Computed values

We ran HISS on RuCd2 (#140) and found that its calculated VBM–CBM gap is 0.0 eV.

When PbSi7 (#8) is calculated with PBEsol, the average DOS within approximately ±0.2 eV of the Fermi level is 0.062 states/eV per atom.

When ordered Mg0.5Cd0.25Hg0.25Te (#6) is calculated with HSE06, the lowest ω_opt(Γ) (< 0 if imaginary) is 23.27 1/cm.

When Mg3Cd2HgS6 (#12) is calculated with PBEsol, the average ε_∞ is 6.043 and the directionally averaged long-wavelength refractive index is 2.458.

We ran r2SCAN50 on CsKSeS (P3m1) and found that its calculated VBM–CBM gap is 4.6 eV.

When Ni2Sn3 (P63/mmc) is calculated with PET-OMAD-S (machine-learned potential), the elastic stiffness constant C44 is 58.10 GPa, the ν_H is 0.305, the v_L (polycrystal) is 4.360 km s⁻¹, the polycrystalline transverse sound velocity is 2.311 km s⁻¹ and the Θ_D (elastic) is 291.5 K.

We ran PBEsol on La2AlCd (#123) and found that its lowest ω_opt(Γ) (< 0 if imaginary) is 78.26 1/cm.

We ran PBEsol on IrRhCuSi (#216) and found that its average DOS within approximately ±0.2 eV of the Fermi level is 0.351 states/eV per atom, its mean Fermi velocity ⟨v_F⟩ is 6.120 10⁵ m/s, its Voigt–Reuss–Hill shear modulus is 92.01 GPa, its Hill-averaged Young's modulus is 247.9 GPa, its elastic stiffness constant C11 is 375.2 GPa and its elastic stiffness constant C12 is 218.4 GPa.

When ScMoN3 (Ama2) is calculated with PBEsol, the volume is 13 A^3/atom.

When SrBr3 (#2) is calculated with PBEsol, the volume is 34 A^3/atom.

We ran PBEsol on Ba2Rh2Ga (#166) and found that its volume is 32 A^3/atom.

We ran r²SCAN on AgLiZnTe2 (#156) and found that its lowest ω_opt(Γ) (< 0 if imaginary) is 34.40 1/cm.

When PtPdAgIn (#47) is calculated with PET-OMAD-S (machine-learned potential), the formation energy is -0.4 eV/atom.

When ordered Ba0.5Ca0.5CuGa (#164) is calculated with r2SCAN+D3(BJ)+SOC, the formation energy is -0.3 eV/atom.

We ran PBEsol+D4 on H3SBr (#160) (+1.5% uniaxial strain along [1-100]) and found that its lowest ω_opt(Γ) (< 0 if imaginary) is 115.3 1/cm.

We ran HSE06 on NiWP2 (#194) and found that its calculated VBM–CBM gap is 0.0 eV.

When platinum digermanide (#58) is calculated with r2SCAN-L, the formation energy is -0.3 eV/atom.

When Zr4GaGeC2 (P-6m2) is calculated with HSE06, the elastic stiffness constant C33 is 259.9 GPa, the elastic stiffness constant C44 is 104.7 GPa, the ν_H is 0.218, the v_L (polycrystal) is 6.526 km s⁻¹, the polycrystalline transverse sound velocity is 3.916 km s⁻¹ and the Θ_D (elastic) is 505.2 K.

When SrReF6 (#148) is calculated with HSE06, the volume is 21 A^3/atom.

We ran r2SCAN+D3(BJ)-ATM on ZnHfS3 (R-3c) and found that its average ε_∞ is 8.185 and its directionally averaged long-wavelength refractive index is 2.861.

We ran HSE06 on Si5C (#156) (-1.6% biaxial strain in the (0001) plane) and found that its volume is 16 A^3/atom.

We ran r²SCAN on ordered Sr0.5Ca0.5YAu2Zn2 (#12) and found that its formation energy is -0.7 eV/atom.

We ran PBEsol on AgBi3S6 (#2) and found that its K_0 is 50 GPa.

When unstrained LaNbO4 (C2/c) is measured, the refractive index is 2.2 (at 589 nm, greatest principal value). We ran G0W0+BSE on lanthanum niobate (#88) (+1.5% uniaxial strain along [001]) (remark: doubtful) and found that its E_b (lowest direct exciton) is 0.930 eV, its lowest bright exciton energy is 5.842 eV and its index of refraction n at a wavelength of 589 nm accounting for electron-hole attraction is 2.092.

When La3Te2S (#164) (at 2 GPa) is calculated with SCAN+rVV10, the average DOS within approximately ±0.2 eV of the Fermi level is 0.626 states/eV per atom.

When B1 cesium fluoride (+1.6% uniaxial strain along [001]) is calculated with rSCAN, the calculated minimum direct band gap is 6.160 eV.

When ordered Ba0.25Ca0.75S (#65) is calculated with PBEsol, the lowest ω_opt(Γ) (< 0 if imaginary) is 89.26 1/cm, the average ε_∞ is 5.225 and the directionally averaged long-wavelength refractive index is 2.286.

When Sr4ZnIn (P4/mmm) is calculated with SevenNet-0 (machine-learned potential) (remark: without LO-TO splitting), the ω_max(Γ) is 91 1/cm.

We ran PET-OMAD-S (machine-learned potential) on RbTlBa2Cl6 (R3) and found that its volume is 37 A^3/atom.

We ran HSE06 on trinickel silicide (#194) (remark: doubtful: it includes the strain energy of another functional's geometry) and found that its structural energy difference relative to the Pm-3m form is 29.40 meV atom⁻¹.

We ran AM05 on B1 tantalum carbide (-1% biaxial strain in the (110) plane) and found that its average DOS within approximately ±0.2 eV of the Fermi level is 0.300 states/eV per atom, its mean Fermi velocity ⟨v_F⟩ is 9.765 10⁵ m/s, its strain energy per atom is 4.658 meV atom⁻¹ and its mean biaxial stress (tension positive) is -7.219 GPa.

We ran LDA on ZrIr2Ga (#139) and found that its average DOS within approximately ±0.4 eV of the Fermi level is 0.266 states/eV per atom.